Simulation summary

DFT-r2SCAN predicts that TiVSi4 (space group P2/c) (+2% uniaxial strain along [100]) has a cell parameter a of 5.959 Å, a unit-cell parameter b of 4.652 Å, a c lattice constant of 5.779 Å, a density ρ of 4.380 g/cm³, a mean nearest-neighbour (NN) spacing of 2.483 Å and a shortest bond length from Ti to its first coordination sphere of 2.545 Å.
DFT-r2SCAN predicts that As1 B1 In1 N1 (space group #156) has a cell parameter a of 3.451 Å, a c lattice constant of 5.798 Å, a density ρ of 5.957 g/cm³ and a mean nearest-neighbour (NN) spacing of 1.845 Å.
DFT-PBEsol gives Ge1 Mg2 O6 Ti1 (space group #146) a cell parameter a of 5.017 Å, a c lattice constant of 13.76 Å, a density ρ of 4.402 g/cm³, a mean nearest-neighbour (NN) spacing of 1.903 Å, a shortest bond length from Ge to its first coordination sphere of 1.853 Å and a largest Ge–ligand distance in the first coordination shell of 1.993 Å.
PBE+D3(BJ) gives Re1 S3 Te1 W1 (space group #156) a cell parameter a of 3.293 Å, a c lattice constant of 12.23 Å, a density ρ of 8.589 g/cm³ and a mean nearest-neighbour (NN) spacing of 2.455 Å.
DFT-r2SCAN gives TiPt3Si4 (space group Pm) (-1.5% biaxial strain in the (001) plane) a cell parameter a of 5.461 Å, a unit-cell parameter b of 3.513 Å, a c lattice constant of 6.291 Å, a density ρ of 10.26 g/cm³, a mean nearest-neighbour (NN) spacing of 2.441 Å and a shortest bond length from Si to its first coordination sphere of 2.396 Å.
DFT-PBE gives Ga1 In1 O3 (space group #140) (P = 12 GPa) a cell parameter a of 5.344 Å, a c lattice constant of 7.340 Å, a density ρ of 7.367 g/cm³, a mean nearest-neighbour (NN) spacing of 1.976 Å, a shortest bond length from O to its first coordination sphere of 1.835 Å and a largest O–ligand distance in the first coordination shell of 2.225 Å.
DFT-PBEsol gives Si1 Sn1 (space group #160) (-1% isotropic strain within the (0001) plane) a cell parameter a of 4.196 Å, a c lattice constant of 73.04 Å, a density ρ of 4.597 g/cm³, a mean nearest-neighbour (NN) spacing of 2.578 Å, a shortest bond length from Sn to its first coordination sphere of 2.578 Å and a largest Sn–ligand distance in the first coordination shell of 2.607 Å.
PBE+U gives B6 Fe2 Gd5 (space group #166) a cell parameter a of 5.443 Å and a c lattice constant of 23.57 Å. As measured, it has a = 5.424, c = 23.44 Å (298 K).
DFT-r2SCAN gives Ge2 Mo1 Nb1 Si2 (space group #6) (+0.75% isotropic strain within the (001) plane) a cell parameter a of 6.347 Å, a unit-cell parameter b of 3.416 Å, a c lattice constant of 8.689 Å, a density ρ of 6.880 g/cm³, a mean nearest-neighbour (NN) spacing of 2.567 Å and a shortest bond length from Mo to its first coordination sphere of 2.549 Å.
DFT-PBEsol gives As1 Ga1 In2 P2 (space group #156) a cell parameter a of 4.101 Å, a c lattice constant of 10.10 Å, a density ρ of 4.927 g/cm³ and a mean nearest-neighbour (NN) spacing of 2.470 Å.
DFT-PBEsol gives Bi2TaSbO8 (space group Cm) (-0.75% biaxial strain in the (010) plane) a cell parameter a of 14.86 Å, a unit-cell parameter b of 3.943 Å, a c lattice constant of 5.495 Å, a density ρ of 8.757 g/cm³, a mean nearest-neighbour (NN) spacing of 2.011 Å and a shortest bond length from O to its first coordination sphere of 1.891 Å.
DFT-PBEsol predicts that Br1 Cl1 K2 O6 (space group #160) (+1.2% [1-100] uniaxial strain) has a cell parameter a of 5.887 Å, a c lattice constant of 16.94 Å, a density ρ of 2.857 g/cm³, a mean nearest-neighbour (NN) spacing of 1.840 Å, a shortest bond length from Cl to its first coordination sphere of 1.507 Å and a largest Cl–ligand distance in the first coordination shell of 1.508 Å.
DFT-PBE predicts that BaSrHf2O6 (space group P4/mmm) (at 2.5 GPa) has a cell parameter a of 4.158 Å, a c lattice constant of 8.316 Å, a density ρ of 7.829 g/cm³, a mean nearest-neighbour (NN) spacing of 2.242 Å, a shortest bond length from O to its first coordination sphere of 2.051 Å and a largest O–ligand distance in the first coordination shell of 2.107 Å.
DFT-PBE predicts that Co1 H5 Li1 Sc1 (space group #129) has a cell parameter a of 4.512 Å, a c lattice constant of 6.580 Å, a density ρ of 2.873 g/cm³, a mean nearest-neighbour (NN) spacing of 1.723 Å, a shortest bond length from Co to its first coordination sphere of 1.552 Å and a largest Co–ligand distance in the first coordination shell of 1.579 Å.
DFT-PBE predicts that Cd2Sn2S3Te (space group Pmmm) (at 4 GPa) has a cell parameter a of 4.005 Å, a unit-cell parameter b of 5.811 Å, a c lattice constant of 8.007 Å, a density ρ of 6.113 g/cm³, a mean nearest-neighbour (NN) spacing of 2.795 Å and a shortest bond length from Te to its first coordination sphere of 2.906 Å.
DFT-PBEsol predicts that rhombohedral BiFeO3 (+3% isotropic strain within the (0001) plane) has a cell parameter a of 5.711 Å, a c lattice constant of 13.32 Å, a density ρ of 8.283 g/cm³, a mean nearest-neighbour (NN) spacing of 2.026 Å, a shortest bond length from Bi to its first coordination sphere of 2.295 Å and a largest Bi–ligand distance in the first coordination shell of 2.507 Å. Experimentally, unstrained BiFeO3 (R3c) has a density of 8.31 g/cm³ (polycrystal, pycnometer). Experimentally, unstrained BiFeO3 (rhombohedral perovskite, R3c) has a = 5.581, c = 13.876 Å (powder, calcined at 800 C, multiphase sample, XRD Rietveld).